Compound  Symmetry  Method  Remark  Volumetric mass density [g/cc]
RbBiCl₄  C2/c, monoclinic  r2SCAN+rVV10  -  3.54
Sr2Au5Al  I4mm  r²SCAN  elastically unstable  9.88
MoS₂Cl₃  P2₁/c, monoclinic  r2SCAN+U+rVV10  -  3.32
Au₄Ga₂Sn  Cmmm, orthorhombic  r²SCAN  elastically unstable  12.7